DFT results

1. orthorhombic Fe2PdSb6 [Pnnm, orthorhombic]: r2SCAN+rVV10 volume 21.2 Å³ per atom
2. rhombohedral Be11CN6 [R3, rhombohedral]: DFT (r2SCAN) volume 6.8 Å³ per atom
3. RhZrTe4 [P21/m]: r2SCAN+rVV10 volume 28.0 Å³ per atom
4. BiRhRuO6 [P21/c]: r2SCAN+rVV10 volume 11.5 Å³ per atom
5. Zn5Te3Se2 [P21]: r2SCAN+rVV10 volume 25.7 Å³ per atom
6. monoclinic Sr2Ge3O8 [C2/m, monoclinic]: DFT (r2SCAN) volume 12.6 Å³ per atom
7. τ-MnAl [P4/mmm]: DFT (r2SCAN) volume 13.9 Å³ per atom
8. tetragonal VCu [P4/nmm, tetragonal]: DFT (r2SCAN) volume 12.6 Å³ per atom